DFT results

1. face-centered cubic Cu, neutral C_{i} defect, supercell size: 27 atoms, reference: pure elements: LDA defect formation energy 2.89 eV